DFT results

PBE run on Mg2TiSiO6 (R3), +3% uniaxial strain along [0001] finished: lattice parameter a = 4.941 angstrom, c lattice constant = 14.13 angstrom, crystallographic density Dx = 3.677 g/cm^3, average nearest-neighbour interatomic distance = 1.879 angstrom, shortest Ti–X distance (X in the first shell) = 1.901 angstrom, longest Ti bond length in the first coordination shell = 2.061 angstrom
PBE run on Hg2BiCl (R3m) finished: lattice parameter a = 4.977 angstrom, c lattice constant = 21.46 angstrom, crystallographic density Dx = 6.987 g/cm^3, average nearest-neighbour interatomic distance = 2.889 angstrom